DFT results

With DFT (PBEsol), we obtain for Co$_{2}$Pt$_{4}$AuPd (#99) a density of states within about 0.2 eV of the Fermi level of 1.110 states/eV per atom, a spin polarisation near the Fermi level of -34.12 % and a largest spin moment on one atom of 1.970 μB.
Calculations on ordered Ti$_{0.75}$Hf$_{0.25}$C (#65) ((001) plane strained biaxially by -1%) with DFT (PBEsol) yield a density of states within about 0.2 eV of the Fermi level of 0.150 states/eV per atom, an energy relative to the unstrained cell of 3.969 meV/atom and a mean in-plane stress, positive in tension of -5.856 GPa.
With DFT (PBEsol), we obtain for CuPt$_{4}$Ag$_{3}$ (#156) a density of states within about 0.2 eV of the Fermi level of 0.940 states/eV per atom.
With vdW-DF-C09, we obtain for BaAs (#194) a density of states within about 0.2 eV of the Fermi level of 0.867 states/eV per atom, a mean Fermi velocity of 2.811 10⁵ m/s, a shear modulus (Hill average) of 18.27 GPa, a Young's modulus (Hill average) of 47.61 GPa, an elastic constant C11 of 66.88 GPa and an elastic constant C12 of 42.73 GPa.
Calculations on Fe$_{5}$Si (#164) ((0001) plane strained biaxially by +1%) with v2-sregTM yield a density of states within about 0.2 eV of the Fermi level of 0.718 states/eV per atom, a spin polarisation near the Fermi level of -20.26 % and a largest spin moment on one atom of 2.337 μB.
With r2SCAN meta-GGA, we obtain for Ta2GaGe (P63/mmc) a density of states within about 0.2 eV of the Fermi level of 0.544 states/eV per atom.
Calculations on PrNi$_{5}$ (#191) ((0001) plane strained biaxially by +1.6%) with PBEsol+SOC (remark: doubtful: the cells may differ in a second way, such as a distortion that only some of them made, so their differences needn't come from the stated change) yield a density of states within about 0.2 eV of the Fermi level of 2.131 states/eV per atom.
With HSE06 hybrid DFT, we obtain for Ba2MnSO6 (P4/mmm) (remark: not the ground state) a density of states within about 0.2 eV of the Fermi level of 0.087 states/eV per atom, a spin polarisation near the Fermi level of 28.99 % and a largest spin moment on one atom of 3.592 μB.